Calculated properties

densified amorphous SiO2, one Ar atom, at one cell's bottleneck, in a ring of 10 Si and 10 O atoms, centred 1.99 Å from the nearest atom of the undisturbed glass, closest contact Ar to O 2.53 Å
functional: PBE0-D3(BJ) on r²SCAN+rVV10 geometries
remark: not checked against measurements; the glass is a bond-switching model
barrier to permeation (highest point of the easiest path through the glass, relative to the free gas): 2.39 eV
barrier to diffusion (highest point of the easiest path through the glass, relative to the lowest site): 2.26 eV